SrTiO3 (P4mm, No. 99) by r²SCAN + SOC => spin-orbit-induced spin splitting in the valence band 0.00 meV, SOC-induced conduction-band spin splitting 0.00 meV
BiAlSe2 (R-3m, No. 166) by HSE06 => calculated E_g (with SOC) 0.00 eV
ScMnCo2C (P4/mmm, No. 123) by r2SCAN => shear modulus μ 79.3 GPa, Young's modulus 199 GPa, transverse contraction ratio 0.25, volumetric mass density 6.51 g cm⁻³, bulk modulus (K) 134 GPa, universal anisotropy 0.96
Sr2Pt3AlSi4 (P-4m2, No. 115) by r2SCAN => ρλ product along the least favorable axis 27.4 ×10⁻¹⁶ Ω m²
Cs3Sr2I2Cl5 (I4/mmm, No. 139) by r²SCAN+rVV10 => heat of formation -2.44 eV per atom
Sr5Ga5Si (P-6m2, No. 187) by r2SCAN => average volume of strontium atoms by Bader partitioning 21.6 Å³, average volume of gallium atoms by Bader partitioning 26.0 Å³, average volume of silicon atoms by Bader partitioning 53.9 Å³
NaPH (P1, No. 1) by r²SCAN shifted to the HSE06 gap => refractive index at 589 nm in a direction 38° from the b axis 2.00, real part of the refractive index at 589 nm with the electric field 14° off the a axis 2.05, refractive index at 589 nm in a direction 54° from the b axis 2.31
CrSnAsO6 (P42nm, No. 102) by r²SCAN+U => mean Cr spin moment together with the spin it induces in its surroundings 3 μB